crystal; symmetry; system; functional; remark; defect formation energy [eV]
ordered Ge0.5Si0.5O2; P2_1/c, no. 14; neutral germanium monovacancy (V_Ge), 36-atom supercell, referenced to the pure elements; revTPSS; doubtful: it includes the strain energy of another functional's geometry; 11.27
MoN; P6_3/mmc, no. 194; neutral molybdenum monovacancy (V_Mo) (site 2 of 2), N-rich limit, 32-atom supercell; PET-MAD-S 1.6 (machine-learned potential); -; -1.16
ordered CuGa0.5Al0.5Se2; I-4, no. 82; neutral copper monovacancy (V_Cu) (site 1 of 2), 40-atom supercell, referenced to the pure elements; DFT (PBEsol); -; 0.38
Pt; -; neutral interstitial hydrogen atom (H_i), 27-atom supercell, referenced to the pure elements; DFT (PBE); doubtful: it includes the strain energy of another functional's geometry; 0.83
ε-Ti2N; -; neutral native nitrogen interstitial (N_i), Ti-rich limit, 24-atom supercell; DFT (r2SCAN); -; 2.66
ordered Zn2Ge0.5Si0.5O4; I-4, no. 82; neutral native oxygen interstitial (O_i), 42-atom supercell, referenced to the pure elements; DFT (LDA); doubtful: it includes the strain energy of another functional's geometry; 1.01
MgH2MoO5; P-1; neutral Mg vacancy, 36-atom cell, from the pure elements; RPBE; doubtful: it includes the strain energy of another functional's geometry; 8.55
Zr2Al; I4/mcm; neutral N interstitial, 24-atom cell, Al-rich; r²SCAN+SOC; doubtful: it includes the strain energy of another functional's geometry; -3.10
ordered Sn0.5Si0.5O2; Cmmm, no. 65; neutral oxygen monovacancy (V_O) (4-fold site), 24-atom supercell, referenced to the pure elements; DFT (LDA); doubtful: it includes the strain energy of another functional's geometry; 4.24
Ru2FeSn; Fm-3m; neutral Sn vacancy, 32-atom cell, from the pure elements; DFT (PBEsol); -; 3.66
ordered W0.5Mo0.5SSe; P-6m2, no. 187; neutral selenium antisite on the sulfur site (Se_S), 24-atom supercell, referenced to the pure elements; PET-OMAD-S (machine-learned potential); doubtful: it includes the strain energy of another functional's geometry; 0.46
ordered MgSn0.5Si0.5N2; I-4, no. 82; neutral native silicon interstitial (Si_i), 32-atom supercell, referenced to the pure elements; DFT (PBE); doubtful: it includes the strain energy of another functional's geometry; 5.09
ordered Ge0.5Si0.5SSe; C2, no. 5; neutral sulfur antisite on the selenium site (S_Se), 30-atom supercell, referenced to the pure elements; PET-OMAD-S (machine-learned potential); -; -0.27
Mg3CdZn2O6; Cm; neutral Zn vacancy (site 1 of 2), 36-atom cell, from the pure elements; DFT (PBE); -; 5.52
AlGaP2; P3m1; neutral Ga vacancy (site 2 of 2), 32-atom cell, from the pure elements; DFT (PBE); doubtful; 4.14
Au3AgIn; P3m1; neutral Au vacancy (next to 2 Ag, 6 Au and 3 In), 30-atom cell, from the pure elements; DFT (PBEsol); doubtful; 0.76